Simulation summary

PBE0-D3(BJ)//ωB97X-D3(BJ) run on protolysis of Al(N(CH3)2)3 by N2H4 in the gas phase, giving Al(N(CH3)2)2(NH2NH) and HN(CH3)2 (remark: the same calculation in ωB97M-V missed its lab check on activation energies; the saddle lies below the separated products; a lower saddle may exist) finished: activation enthalpy at 298 K (from separated reactants, singlet path) = -35.9 kJ/mol
r²SCAN run on Zn-doped coincidence interface between Ru(0001) and Ti(0001), one solute atom per 1.01 nm², matched at 16:13 surface cells, rotated by 13.9°, Ti strained by 2.2% and 2.2% (remark: not checked against measurements; an idealized interface, with no sites tried inside the Ti; the conductor would break within itself first) finished: free-surface segregation energy from a substitutional site in bulk Ru (negative if bound) (solute on the Ti fracture surface) = -0.59 eV
r2SCAN + T-matrix and Boltzmann transport run on zinc-blende SiC, Sn_{C} defect, charge +3, 3 unpaired electrons, no free-carrier scattering, 1e20 defects/cm³ (remark: this method missed its lab check on dopants that give free carriers; the defect's scattering is probably a little low; leaves out scattering by the defect's spin or reorientation; may not be converged in the phonon mesh) finished: lattice thermal conductivity at 200 K = 220 W/(m K), lattice thermal conductivity at 400 K = 147 W/(m K), lattice thermal conductivity at 600 K = 112 W/(m K)
r²SCAN run on wurtzite ZnO (space group P63mc), Au on Zn's site, charge +1, Au relaxed off the site (remark: sensitive to a small gap between the defect's levels) finished: stretching force constant between Au and O (the 2 nearest O among the neighbors of Au and of its starting site) = 13.8 eV/Å², stretching force constant between Au and O (the 3rd to 4th nearest O among the neighbors of Au and of its starting site) = 1.5 eV/Å²
TASK on r2SCAN+rVV10 geometries run on ferroelectric o-phase (Pca21) HfO2 (001) layer between two grounded N-terminated NbN (111) contacts, 8 cation planes thick, rock-salt NbN strained to fit the film, abrupt single-domain model, polarization counted from cubic fluorite (remark: the same calculation in HSE06 missed its lab check; an electrode reconstructed) finished: hole barrier (interface that the polarization points toward) = 0.88 eV
GGA-PBEsol run on P21/c HfO2 with N substituting on 3.12% of anion sites, charge-balanced by O vacancies at 1.56% site concentration, clamped to the polar phase's (001) plane at -2% biaxial strain, in its own lowest orientation, Hf32O61N2 cell (remark: not checked against measurements) finished: energy relative to the polar Pca21 film = -54.0 meV per formula unit
LAK on r2SCAN geometries run on am-In2O3, In atom (bonded to 5 O; to 6 O without the defect; 3.97 Å from the defect) at interstitial H (charge -1; as a hydroxyl; nearest metals In at 2.3 Å, In at 2.7 Å, In at 2.7 Å, In at 2.8 Å and In at 3.1 Å) (remark: such values missed their lab check, which had only other elements; a learned potential made the glass; it may ionize in a larger cell; metals trap two of the electrons, and in HSE06 such forms are almost never as stable as charge +1; includes a lasting rearrangement of the glass) finished: quadrupole coupling C_Q of ¹¹⁵In = -196 MHz
HSE run on a C dangling bond (backed by three C, a C on a Si site of the top layer) with added Br near the interface of SiO2 on the polar faces of 4H-SiC (model 4), 1.1 Å into the 4H-SiC from interface 1, the Si face, (0001), of 4H-SiC against SiO2 (remark: one site in one model; the site was built around H, so may be tight; a lower structure may be missing; its depth differs with its charge; not checked against measurements) finished: passivation reaction energy (negative if exothermic) exchanging atoms with Br2 molecules (Fermi level at mid-gap of 4H-SiC) = -0.29 eV, passivation reaction energy (negative if exothermic) from HBr, releasing 1/2 H2 (Fermi level at mid-gap of 4H-SiC) = 0.26 eV